DFT results

formula; case; theory; quadrupole coupling eQVzz/h of ⁶⁹Ga [MHz]; net spin on the atom (in its Voronoi cell) [electrons]
beta-gallium(III) oxide; carbon–zinc defect pair (C_O–Zn_Ga), charge 0, spin 1/2, on the Ga site with 4 O at a mean 1.84 Å and the O site with 3 Ga at a mean 1.87 Å, about C1 symmetry, nucleus: Ga with 4 O at 1.80 to 2.00 Å, 2.8 Å from the atom with the most spin; PBEsol on HSE06 geometries; 48.0; 0.015
gallium(III) nitride; aluminum–calcium defect pair (Al_Ga–Ca_Ga), charge +1, spin 1, about C1 symmetry, nucleus: Ga with 4 N at 1.92 to 1.96 Å, 4.05 Å from the atom with the most spin; PBEsol on HSE06 geometries; 12.4; -0.001